Cd2MgZnCl8, sheet by DFT-PBE → E_mix (reference: CdZnCl4 and CdMgCl4 sheets of the same type) 0.706 meV/atom